First-principles data

Rh3TlSnS2 (R-3m), (0001) surface / r2SCAN+rVV10 / work function φ: 4.8 eV